Calculations on trigonal PbSn₂Se₂Te in #156 with optB86b-vdW (remark: doubtful: it includes the strain energy of another functional's geometry) yield a formation energy of -0.45 eV per atom.
Calculations on monoclinic InSe in #12 (uniaxial [001] strain of -4.5%) with r2SCAN+D3(BJ) (remark: doubtful: it relaxed to a cell whose proportions differ from the given one's by over 8%) yield a calculated band gap of 1.08 eV. Experimentally, unstrained InSe (rhombohedral, R3m) has a band gap of 1.32 eV (indirect).